* matlockite-type CaFCl, biaxially strained by +1.2% in the (100) plane: AM05 energy relative to the unstrained cell 1.439 meV/atom, mean in-plane stress, positive in tension 1.110 GPa
* Mo₂NbTa in C2/m, monoclinic: DFT (PBEsol) density of states within about 0.2 eV of the Fermi level 0.652 states/eV per atom, mean Fermi velocity 6.682 10⁵ m/s, Drude plasma energy (mean over directions) 8.019 eV, resistivity times mean free path, ρλ (mean over directions) 6.609 10⁻¹⁶ Ω m²
* Al₃Ga₃Y₂N₈ in Pm, monoclinic: hybrid DFT (HSE06) theoretical band gap 3.4 eV
* HfPbO₂S in P4/mmm, tetragonal: HSE06@PBE theoretical smallest direct gap 2.014 eV
* SnO₂ in P6₂22, hexagonal: hybrid DFT (HSE06) theoretical smallest direct gap 3.742 eV; vs expt.: SnO2 (rutile, P42/mnm): band gap = 3.5 eV
* Ga₂NSb in P4̄m2, tetragonal: DFT (PBE) density of states within about 0.2 eV of the Fermi level 0.468 states/eV per atom, mean Fermi velocity 6.370 10⁵ m/s
* Ge₃Sn in P3̄m1, trigonal, biaxially strained by +0.8% in the (0001) plane: DFT (PBE) energy relative to the unstrained cell 1.151 meV/atom, mean in-plane stress, positive in tension 0.890 GPa
* YNbCS in R3m: DFT (r2SCAN) lattice constant a 3.457 Å, lattice constant c 18.45 Å, density 5.893 g/cm³, mean distance to the nearest neighbour 2.390 Å, shortest distance from S to its first shell of neighbours 2.619 Å, longest distance from S to its first shell of neighbours 2.827 Å